## gaseous WClBr4, name: tetrabromochlorotungsten
G0W0@ωB97X-D3(BJ)//ωB97X-D3(BJ) results
remark: not checked against measurements
electron binding energy of occupied level 19, numbered downward from the highest with degenerate levels taken together: 26.0 eV

## gaseous CoS2, name: cobalt disulfide
G0W0@ωB97X-D3(BJ)//ωB97X-D3(BJ) results
remark: not checked against measurements; a ground state's spin is unsure
electron binding energy of occupied level 19, numbered downward from the highest with degenerate levels taken together: 21.7 eV
electron binding energy of occupied level 20, numbered downward from the highest with degenerate levels taken together: 22.1 eV

## gaseous CuCp(C2Me2), name: (2-butyne)(cyclopentadienyl)copper
G0W0@ωB97X-D3(BJ)//ωB97X-D3(BJ) results
remark: not checked against measurements
electron binding energy of occupied level 19, numbered downward from the highest with degenerate levels taken together: 22.5 eV
electron binding energy of occupied level 20, numbered downward from the highest with degenerate levels taken together: 24.2 eV
electron binding energy of occupied level 21, numbered downward from the highest with degenerate levels taken together: 25.5 eV
electron binding energy of occupied level 22, numbered downward from the highest with degenerate levels taken together: 26.1 eV

## gaseous acac, name: the neutral radical of the acetylacetonato ligand
G0W0@ωB97X-D3(BJ)//ωB97X-D3(BJ) results
remark: not checked against measurements
electron binding energy of occupied level 19, numbered downward from the highest with degenerate levels taken together: 17.9 eV
electron binding energy of occupied level 20, numbered downward from the highest with degenerate levels taken together: 19.6 eV
electron binding energy of occupied level 21, numbered downward from the highest with degenerate levels taken together: 23.2 eV
electron binding energy of occupied level 22, numbered downward from the highest with degenerate levels taken together: 24.4 eV
electron binding energy of occupied level 23, numbered downward from the highest with degenerate levels taken together: 25.3 eV
electron binding energy of occupied level 24, numbered downward from the highest with degenerate levels taken together: 32.3 eV

## gaseous Pd(OH)(Me-amd), name: (N,N'-dimethylacetamidinato)(hydroxo)palladium
G0W0@ωB97X-D3(BJ)//ωB97X-D3(BJ) results
remark: not checked against measurements
electron binding energy of occupied level 19, numbered downward from the highest with degenerate levels taken together: 21.5 eV
electron binding energy of occupied level 20, numbered downward from the highest with degenerate levels taken together: 23.4 eV
electron binding energy of occupied level 21, numbered downward from the highest with degenerate levels taken together: 24.2 eV
electron binding energy of occupied level 22, numbered downward from the highest with degenerate levels taken together: 26.9 eV
electron binding energy of occupied level 23, numbered downward from the highest with degenerate levels taken together: 28.0 eV
electron binding energy of occupied level 24, numbered downward from the highest with degenerate levels taken together: 29.7 eV

## gaseous Ta(OEt)4, name: tetraethoxotantalum
G0W0@ωB97X-D3(BJ)//ωB97X-D3(BJ) results
remark: not checked against measurements
electron binding energy of occupied level 19, numbered downward from the highest with degenerate levels taken together: 30.3 eV

## gaseous Rh(MeCp)(C4H6), name: (butadiene)(methylcyclopentadienyl)rhodium
G0W0@ωB97X-D3(BJ)//ωB97X-D3(BJ) results
remark: not checked against measurements
electron binding energy of occupied level 19, numbered downward from the highest with degenerate levels taken together: 21.3 eV
electron binding energy of occupied level 20, numbered downward from the highest with degenerate levels taken together: 22.4 eV
electron binding energy of occupied level 21, numbered downward from the highest with degenerate levels taken together: 23.8 eV
electron binding energy of occupied level 22, numbered downward from the highest with degenerate levels taken together: 25.4 eV
electron binding energy of occupied level 23, numbered downward from the highest with degenerate levels taken together: 26.9 eV

## gaseous TiCp(OMe)2, name: (cyclopentadienyl)dimethoxotitanium
G0W0@ωB97X-D3(BJ)//ωB97X-D3(BJ) results
remark: not checked against measurements
electron binding energy of occupied level 19, numbered downward from the highest with degenerate levels taken together: 27.1 eV
electron binding energy of occupied level 20, numbered downward from the highest with degenerate levels taken together: 29.7 eV

## gaseous MoCl2Br3, name: tribromodichloromolybdenum
G0W0@ωB97X-D3(BJ)//ωB97X-D3(BJ) results
remark: not checked against measurements
electron binding energy of occupied level 19, numbered downward from the highest with degenerate levels taken together: 24.9 eV
electron binding energy of occupied level 20, numbered downward from the highest with degenerate levels taken together: 26.2 eV

## gaseous Ni(EtCp)(OH), name: (ethylcyclopentadienyl)(hydroxo)nickel
G0W0@ωB97X-D3(BJ)//ωB97X-D3(BJ) results
remark: not checked against measurements
electron binding energy of occupied level 19, numbered downward from the highest with degenerate levels taken together: 13.5 eV
electron binding energy of occupied level 20, numbered downward from the highest with degenerate levels taken together: 13.6 eV
electron binding energy of occupied level 21, numbered downward from the highest with degenerate levels taken together: 13.7 eV
electron binding energy of occupied level 22, numbered downward from the highest with degenerate levels taken together: 13.9 eV
electron binding energy of occupied level 23, numbered downward from the highest with degenerate levels taken together: 13.9 eV
electron binding energy of occupied level 24, numbered downward from the highest with degenerate levels taken together: 13.9 eV

## gaseous SiCl2(OMe), name: dichloro(methoxo)silicon
G0W0@ωB97X-D3(BJ)//ωB97X-D3(BJ) results
remark: not checked against measurements
electron binding energy of occupied level 19, numbered downward from the highest with degenerate levels taken together: 32.0 eV

## gaseous Co(MeCp), name: (methylcyclopentadienyl)cobalt
G0W0@ωB97X-D3(BJ)//ωB97X-D3(BJ) results
remark: not checked against measurements
electron binding energy of occupied level 19, numbered downward from the highest with degenerate levels taken together: 20.9 eV
electron binding energy of occupied level 20, numbered downward from the highest with degenerate levels taken together: 21.8 eV
electron binding energy of occupied level 21, numbered downward from the highest with degenerate levels taken together: 23.4 eV
electron binding energy of occupied level 22, numbered downward from the highest with degenerate levels taken together: 26.4 eV